ZrGa₃MgN₅ in R3m, no. 160 was studied in r²SCAN, where its net magnetic moment μ equals 0.00 μB/atom.

calcium metagermanate perovskite in Pnma, no. 62 was studied in r²SCAN, where its net magnetic moment μ equals 0.00 μB/atom.

Within r²SCAN, lutetium phosphate in P6₂22, no. 180 is found to have a net magnetic moment μ of 0.00 μB/atom.

Hf₄C₃N in R3̄m, no. 166 was studied in r²SCAN, where its net magnetic moment μ equals 0.00 μB/atom.

Within r²SCAN, BiIrTi in F4̄3m, no. 216 is found to have a net magnetic moment μ of 0.00 μB/atom.

Within r²SCAN, WMoO6 in P-1 is found to have a net magnetic moment μ of 0.00 μB/atom.

SnGeTe₂ in P2/m, no. 10 was studied in r²SCAN, where its net magnetic moment μ equals 0.00 μB/atom.

Within HSE, TiZr₂N₄ in Pnma, no. 62 is found to have a net magnetic moment μ of 0.00 μB/atom.

Within r²SCAN, Pt₃Ir₄Hf₄Sc₃Sb₇ in Imm2, no. 44 is found to have a net magnetic moment μ of 0.00 μB/atom.

Within r²SCAN, NiSc₄B₆ in Cmmm, no. 65 is found to have a net magnetic moment μ of 0.00 μB/atom.

Within r²SCAN, GaBeBO₄ in I2₁2₁2₁, no. 24 is found to have a net magnetic moment μ of 0.00 μB/atom.

CaRhSn2 in Cmcm was studied in r²SCAN, where its net magnetic moment μ equals 0.00 μB/atom.

Sr₅Se₁₄ in P4̄, no. 81 was studied in r2SCAN+rVV10, where its net magnetic moment μ equals 0.00 μB/atom.

AlGaCo in Pnma, no. 62 was studied in r²SCAN, where its net magnetic moment μ equals 0.00 μB/atom.

Within GGA-PBEsol, Ge2Te3 in R-3m is found to have a net magnetic moment μ of 0.00 μB/atom.

Within r²SCAN, NiCoP₆ in C2/m, no. 12 is found to have a net magnetic moment μ of 0.00 μB/atom.

Within r²SCAN, ZnPr₂Sb₄ in P4̄m2, no. 115 (remark: 4f moments left out) is found to have a net magnetic moment μ of 0.00 μB/atom.

ScCoSi in Pnma was studied in r²SCAN, where its net magnetic moment μ equals 0.00 μB/atom.

Within r²SCAN, FeSbTe in P21/c is found to have a net magnetic moment μ of 0.00 μB/atom.

InGe2P in Cm was studied in r2SCAN+rVV10, where its net magnetic moment μ equals 0.00 μB/atom.

SnZrTe₃ in Pnma, no. 62 was studied in HSE, where its net magnetic moment μ equals 0.00 μB/atom.

InGeP in Pmn2₁, no. 31 was studied in r2SCAN+rVV10, where its net magnetic moment μ equals 0.00 μB/atom.

Within r²SCAN, Ga₃CuP₂S₂ in Pm, no. 6 is found to have a net magnetic moment μ of 0.00 μB/atom.

Within rev-vdW-DF2, SnMgBa in P4/nmm, no. 129 is found to have a net magnetic moment μ of 0.00 μB/atom.